First-principles data

compound & symmetry & case & functional & remark & result \\
\hline
beta-NaGaO$_{2}$ & - & 600 K & r2SCAN meta-GGA & - & 50% thermal conductivity accumulation frequency 61 1/cm; 90% thermal conductivity accumulation frequency 182 1/cm \\
IrSbTe & P2$_{1}$3 & - & r2SCAN meta-GGA & - & implicit (volume expansion) part of the temperature derivative of the energy gap at 300 K 0.04 meV/K; ΔE$_{g}$ from zero-point lattice expansion 6 meV; ΔE$_{g}$(300 K) from thermal expansion (incl. zero-point) 15 meV \\
SrCaAl2Si2N6 & P1 & - & r2SCAN meta-GGA & - & maximum longitudinal piezoelectric stress coefficient 0.75 C/m²; highest longitudinal piezoelectric charge constant d 3.7 pC/N; largest shear piezoelectric modulus d 8.2 pC/N; hydrostatic charge coefficient d$_{h}$ (absolute value) 2.2 pC/N; longitudinal g$_{max}$ 36.0 mV m/N; (k_t²)_max 1.8 % \\
FeC$_{6}$H$_{2}$O$_{4}$N$_{2}$·2H$_{2}$O & P-1 & - & r2SCAN+rVV10 & - & RMS atomic displacement (H, a axis, 298 K) 0.183 Å; u$_{rms}$(H) along b at 298 K 0.169 Å; u$_{rms}$,∥c(H, 298 K) 0.162 Å \\
La3Mg2Sb3O14 & R-3m & holes & r2SCAN with spin–orbit coupling & - & thermopower S with 1e+18 carriers/cm³ at 600 K 800 μV K⁻¹; thermopower S with 1e+19 carriers/cm³ at 600 K 602 μV K⁻¹; thermopower S with 1e+20 carriers/cm³ at 600 K 405 μV K⁻¹; thermopower S with 1e+21 carriers/cm³ at 600 K 218 μV K⁻¹ \\
Ba$_{3}$Bi$_{2}$TeO$_{9}$ & P-3c1 & free carriers (electrons) & r2SCAN with spin–orbit coupling & - & thermopower S with 1e+18 carriers/cm³ at 600 K -510 μV K⁻¹; thermopower S with 1e+19 carriers/cm³ at 600 K -314 μV K⁻¹; thermopower S with 1e+20 carriers/cm³ at 600 K -136 μV K⁻¹; thermopower S with 1e+21 carriers/cm³ at 600 K -46 μV K⁻¹ \\
PdSnS & Pca2$_{1}$ & - & r2SCAN with spin–orbit coupling & The undoped crystal's own electrons and holes change the coefficient by 10 μV/K or more up to 10¹⁹ per cm³ at 300 K, up to 10²⁰ at 600 K and up to 10²⁰ at 900 K, and the second set's often at heavier doping and lower temperature too. Those values, of which some even have their sign reversed, hang on the gap, and on giving electrons and holes the same relaxation time. r2SCAN usually makes a gap too narrow. HSE06 gives these bands a gap of 0.33 eV & S$_{a}$ (undoped, 300 K) -272 μV K⁻¹; S$_{a}$ (undoped, 600 K) -187 μV K⁻¹; S$_{a}$ (undoped, 900 K) -149 μV K⁻¹; b-axis Seebeck coefficient α$_{b}$ (undoped, T = 300 K) 45 μV K⁻¹; b-axis Seebeck coefficient α$_{b}$ (undoped, T = 600 K) 70 μV K⁻¹; b-axis Seebeck coefficient α$_{b}$ (undoped, T = 900 K) 54 μV K⁻¹ \\
Na3Y2ScSe6 & C2/m & - & r2SCAN+rVV10 & - & average frequency weighted by the Na partial VDOS 151 1/cm; average frequency weighted by the Y partial VDOS 145 1/cm; average frequency weighted by the Sc partial VDOS 190 1/cm; average frequency weighted by the Se partial VDOS 136 1/cm \\